tetragonal V<sub>2</sub>FeB<sub>2</sub> [P4/mbm, no. 127] by r²SCAN → density 6.36 g/cm³, energy above competing phases 48 meV/atom, cohesive energy 5.95 eV/atom, states at Fermi level 0.40 per eV per atom
cubic AlTa<sub>7</sub>N<sub>8</sub> [Fm-3m, no. 225] by r²SCAN → density 14.07 g/cm³, energy above competing phases 373 meV/atom, cohesive energy 7.12 eV/atom, states at Fermi level 0.42 per eV per atom
Fe11TiO16 [Pnnm] by r2SCAN+U → density 5.04 g/cm³, energy above competing phases 4 meV/atom
rhombohedral Ra<sub>3</sub>Mo<sub>2</sub>O<sub>9</sub> [R-3c, no. 167] by r²SCAN → density 7.67 g/cm³, cohesive energy 5.68 eV/atom